First-principles data

wurtzite AlN (space group P63mc), C on N's site next to interstitial H, charge -1, spin 1/2, about Cs symmetry, nucleus: Al with 4 N at 1.85 to 1.90 Å, 4.06 Å from the atom with the most spin, mean of 2 alike / DD-PBE0 on HSE06 geometries (remark: this charge is never the stable one; the isotropic part lacks core polarization) / isotropic ²⁷Al hyperfine coupling a 15.1 MHz / axial ²⁷Al hyperfine coupling b (A∥ = a + 2b) 1.10 MHz
α-Al2O3 (space group R-3c), Ge on Al's site next to a vacancy of Al, charge -1, spin 1/2, about C1 symmetry, nucleus: Al with 6 O at 1.84 to 1.99 Å, 1.99 Å from the atom with the most spin / r2SCAN on HSE06 geometries (remark: the isotropic part lacks core polarization) / isotropic ²⁷Al hyperfine coupling a -12.4 MHz / axial ²⁷Al hyperfine coupling b (A∥ = a + 2b) 0.70 MHz
InGaZnO4 (IGZO) (space group P2/m), defect pair of a N substitutional on O and an Al substitutional on Ga, Ga and Zn ordered in rows, charge +2, spin 1/2, on the O site with 2 Ga and 2 Zn at a mean 1.99 Å, about Cs symmetry, nucleus: Al with 4 O at 1.76 to 2.04 Å and 1 N at 1.85 Å, part of the defect, 1.85 Å from the atom with the most spin / PBEsol on HSE06 geometries (remark: the isotropic part lacks core polarization) / isotropic ²⁷Al hyperfine coupling a -12.9 MHz / axial ²⁷Al hyperfine coupling b (A∥ = a + 2b) 0.82 MHz
HfZrO4 (HZO) (space group Pc), defect pair of an O vacancy and an Al substitutional on Zr, polar orthorhombic phase, Hf and Zr in alternate (001) planes, charge +2, spin 1/2, on the O site with 2 Hf and 2 Zr at a mean 2.19 Å, about C1 symmetry, nucleus: Al with 6 O at 1.92 to 1.98 Å, part of the defect, 1.95 Å from the atom with the most spin / r2SCAN on HSE06 geometries (remark: the isotropic part lacks core polarization) / isotropic ²⁷Al hyperfine coupling a -23.8 MHz / axial ²⁷Al hyperfine coupling b (A∥ = a + 2b) 0.83 MHz